Sc3AlO6 (space group Cmc2_1, No. 36) / DFT-HSE06 / volume per atom: 10.8 Å³ per atom
Lu5In3 (space group P6_3/mcm, No. 193), (10-12) slab / DFT-r2SCAN / E_surf: 1.08 J m-2
α-Ta5Si3 (space group I4/mcm), (411) surface / DFT-r2SCAN / E_surf: 2.60 J m-2
Gd4AsSe3 (space group R-3m, No. 166) / DFT-r2SCAN / formation energy: -1.99 eV atom⁻¹
YSc2Te (space group Cmcm, No. 63), (021) slab / r2SCAN+rVV10 / work function: 3.34 eV
spinel manganese ferrite / Boltzmann equation in r2SCAN+U (remark: without scattering by spins) / κL,max/κL,min at 300 K from the r²SCAN+U phonon BTE: 1.00 / r2SCAN+U BTE phonon thermal conductivity κph in the direction of poorest heat conduction at 300 K: 17.53 W/(m K) / average lattice thermal conductivity at 300 K (r2SCAN+U): 17.53 W/(m K)
Ti2ON (space group P4/mmm, No. 123) / r2SCAN, from the optical spectrum / intraband plasma energy ħω_p: 6.61 eV
MgB4 (space group Pnma) / HSE06+D3 / magnetic moment: 0.00 μB per atom
Ca5Rh2 (space group C2/c, No. 15), (100) slab / DFT-r2SCAN / E_surf: 0.64 J m-2
RbIn2As2 (space group C2/m), (201) surface / r2SCAN+rVV10 / E_surf: 0.34 J m-2
Sc2ZnGe2 (space group P4/mbm, No. 127), (221) slab / DFT-r2SCAN / E_surf: 1.26 J m-2
In3GaO6 (space group R3), temperature: 900, bands: hse06, carriers: electrons, doping: 19 / r2SCAN's bands fitted to HSE06's (with spin-orbit coupling) / HSE06+SOC band gap of the bands used: 3.01 eV
Y3ThBi4 (space group Cmmm, No. 65) / the bands' velocities (r2SCAN, with PBEsol's spin-orbit correction) / plasma energy ħω_p (r2SCAN): 3.23 eV
Mn7Pt9 (space group I4/mmm, No. 139), (111) slab / DFT-r2SCAN / work function: 4.91 eV
Ca3Ga4O9 (space group Cmm2, No. 35) / r2SCAN0 / static dielectric constant ε0: 9.9
PtGeSe (space group Pca2_1, No. 29) / DFT-HSE06 / computed energy band gap: 0.91 eV